First-principles data

## isolated W adatom at the B-type step (triangular microfacet) on Rh(111)
transition-state theory on PBEsol results
remark: the same calculation in r2SCAN+rVV10 missed its lab check on barriers; the adatom is metastable, as it's lower once it enters or rearranges the surface
on-terrace surface-diffusion hopping rate per path at 25 °C: 71000 s⁻¹
on-terrace surface-diffusion hopping rate per path at 100 °C: 2.4e+06 s⁻¹
on-terrace surface-diffusion hopping rate per path at 250 °C: 1.3e+08 s⁻¹
on-terrace surface-diffusion hopping rate per path at 400 °C: 1.2e+09 s⁻¹

## polar o-HfO₂ with 6.25% of the cations replaced by Al and 1.56% of the O sites left vacant as compensation, stress-free, one quasi-random Hf30Al2O63 cell, uniform polarization reversal with the polar and spacer layers swapping roles
GGA-PBEsol results
remark: not checked against measurements
energy of the switched state relative to the initial state, with the dopant sites unchanged: 22.9 meV per formula unit
half the switched polarization along c: 45.7 μC/cm2

## clean Cu(111) surface, reaction [C5H7O2]* + Ru(dmbd)(CO)3 → [C5H7O2]Ru(dmbd)(CO)2* + CO (Ru(dmbd)(CO)3 = tricarbonyl(2,3-dimethylbutadiene)ruthenium) at a full inhibitor layer of acetylacetone (enol) (bound by Hacac → C5H7O2* + ½ H2; 2.7 per nm²), 1.48 nm² cell, gas at 10 Pa
transition-state theory on r2SCAN+rVV10 results
remark: not checked against measurements; with estimated vibrations
log10 of the site-normalized net reaction rate in s⁻¹ at 150 °C, with competing channels neglected: -22.4
log10 of the site-normalized net reaction rate in s⁻¹ at 250 °C, with competing channels neglected: -18.8
log10 of the site-normalized net reaction rate in s⁻¹ at 350 °C, with competing channels neglected: -16.4

## thermal ALD of TiSi2 on Si-terminated C54-TiSi2(111) from Ti(N(CH3)2)4, then Si2Cl6, then H2, doses: 10 Pa for 2 s then 100 Pa for 10 s then 100 Pa for 10 s, with 5 s purges
a mean-field microkinetic model on rev-vdW-DF2 (worse than guessing on published processes) results
remark: this model missed its lab check; growth from the precursor alone may be false; the model has no sink for the precursor's carbon, so any that stays limits growth; saturation is unsure, as dense layers rebuild the surface; no growth of TiSi2, with solid C favoured; that may be false, as this functional puts deposition too far uphill; the precursor alone deposits more if its residues can form a compound
net Si loading per cycle at T = 300 °C: 0.00 atoms/nm²
net Ti loading per cycle at T = 300 °C: 0.00 atoms/nm²
net Si loading per cycle at T = 400 °C: 0.011 atoms/nm²
net Ti loading per cycle at T = 400 °C: 0.0052 atoms/nm²

## otherwise H-covered Si(001) with a (2×1) reconstruction, reaction CH3* + H* → CH4(g) (recombinative desorption) at neighbouring atoms of two dimers in one row (Si-CH3 and Ge-H), 2.36 nm² cell
transition-state theory on rev-vdW-DF2//r2SCAN+rVV10 results
remark: r2SCAN+rVV10 missed its lab check on barriers; a state with two lone dangling bonds may have a lower, spin-polarized form
log10 of the rate coefficient for crossing the barrier, in s⁻¹, at 400 °C: -5.2
log10 of the rate coefficient for crossing the barrier, in s⁻¹, at 600 °C: -1.0
log10 of the rate coefficient for crossing the barrier, in s⁻¹, at 800 °C: 1.7
log10 of the rate coefficient for crossing the barrier, in s⁻¹, at 1000 °C: 3.5

## silicon, substitutional Ge dopant paired with Co at an interstitial site, charge +1, spin 1, about C2v symmetry, nucleus: Si with 3 Si at 2.35 Å and 1 Ge at 2.39 Å, 4.58 Å from the atom with the most spin, mean of 2 alike
DD-PBE0 on HSE06 geometries results
remark: the isotropic part lacks core polarization
isotropic part of the ²⁹Si hyperfine tensor: -3.54 MHz
A_dip(²⁹Si) (A∥ = A_iso + 2A_dip): -0.80 MHz

## HfO2 (space group P42/nmc), interstitial Mo, with the pure elements as reservoirs
r2SCAN with HSE06 band edges results
remark: a lower state may be missing; not checked against measurements
defect formation enthalpy with the Fermi energy at midgap: 3.56 eV
most stable charge state with the Fermi level at midgap: 2 e

## Σ57 (227)[1-10] symmetric tilt grain boundary in fcc Ir
PBEsol+SOC + Landauer transport results
remark: the same calculation in r2SCAN missed its lab check; may include another fault beside the boundary
specific resistance (resistance × area): 0.487 fΩ m²
⟨R⟩, average electron reflection probability: 48.6 %
area-normalised Landauer conductance, G/A: 0.9984 ×10¹⁵ S/m²

## amorphous oxide with a metal composition of In:Ga:Zn = 2:1:1, O vacancy (charge +1; the missing O was bonded to 3 In and 1 Zn; nearest metals In at 2.0 Å, Zn at 2.1 Å, In at 2.3 Å, In at 2.3 Å and In at 3.7 Å)
r²SCAN results
remark: not checked against measurements; a learned potential made the glass; it may ionize in a larger cell; this form is never the stable one in HSE06
rms width of the whole ESR spectrum from In, Ga and H hyperfine coupling: 158.8 mT
standard deviation of the full EPR spectrum due to In, Ga and H hyperfine splittings excluding the largest-contributing nucleus: 86.7 mT
unpaired-spin participation ratio relative to the cell size (about 170 atoms): 0.130

## Pca2_1 Hf₀.₅Zr₀.₅O₂(001) ferroelectric capacitor with Si-terminated MoSi₂(001) electrodes under short-circuit boundary conditions, 8 cation planes thick, ordered alloy, tetragonal MoSi2 strained to fit the film, abrupt single-domain model, polarization counted from cubic fluorite, polarized from bottom to top, with one O moved from the film's outermost layer into the electrode at the top interface, one per 53 Å², neutral cell
PBEsol on r2SCAN+rVV10 geometries results
remark: not checked against measurements; an unfinished lab check has two electrodes in the wrong order
reaction energy for oxygen transfer from the film into the electrode: 3.85 eV

## amorphous SiO₂ with 4.1 OH/nm², reaction O-[C3H9Si]* + Ru(EtCp)2 → O-Ru(EtCp)* + [C3H9Si]EtCp (Ru(EtCp)2 = bis(ethylcyclopentadienyl)ruthenium) at a full inhibitor layer of (diethylamino)trimethylsilane (bound by SiMe3(NEt2) + H* → SiC3H9* + C4H11N; 2.8 per nm²), 1.45 nm² cell
optB88-vdW//r2SCAN+rVV10 results
remark: not checked against measurements; a structure isn't fully relaxed; from a constrained structure, not a true saddle; one patch of a glass that a learned potential made; the slab has a lower form
ETS relative to the separated reactants: 2.03 eV
surface reaction barrier starting from the adsorbed state: 2.89 eV

## gas-phase reaction SnH3(SiH3) → SnH3 + SiH3
a collision-limit estimate on ωB97M(2)//PBE0-D3(BJ) results
remark: not checked against measurements
log10 of the upper limit to the high-pressure-limit rate constant (s⁻¹) at 200 °C: -13.2
log10 of the upper limit to the high-pressure-limit rate constant (s⁻¹) at 300 °C: -7.9
log10 of the upper limit to the high-pressure-limit rate constant (s⁻¹) at 400 °C: -4.1